DFT results

When electron-impact ion-pair formation from gas-phase HfH4 giving HfH3⁺ and H⁻ is calculated with ωB97M-V//ωB97X-D3(BJ) (remark: not checked against measurements), the thermodynamic energy threshold E_thr at 0 K is 9.93 eV.

When the gas-phase dissociative ionization e⁻ + NbH4 → NbH3⁺ + H + 2 e⁻ is calculated with CCSD(T)//ωB97X-D3(BJ) (remark: not checked against measurements), the thermodynamic energy threshold E_thr at 0 K is 10.78 eV.

We ran B2GP-PLYP-D3(BJ)//ωB97X-D3(BJ) on the gas-phase dissociative electron attachment e⁻ + CoCp(PH3) → Co(PH3) + Cp⁻ (remark: not checked against measurements; a ground state's spin is unsure) and found that its thermodynamic energy threshold E_thr at 0 K is 2.24 eV.

When the gas-phase dissociative ionization e⁻ + SnMe3(OMe) → SnMe2(OMe)⁺ + CH3 + 2 e⁻ is calculated with PBE0-D3(BJ)//ωB97X-D3(BJ) (remark: not checked against measurements), the thermodynamic energy threshold E_thr at 0 K is 9.34 eV.